Computed values

Ta$_{4}$NbC$_{5}$ (R$\bar{3}$m, no. 166)
functional: PBEsol
density of states N(E) averaged over approximately E$_{F}$ ± 0.4 eV: 0.322 states/eV per atom

Rh3Al (P63/mmc), neutral Al-on-Rh antisite, 24-atom cell
functional: WC
density of states N(E) averaged over approximately E$_{F}$ ± 0.4 eV: 0.958 states/eV per atom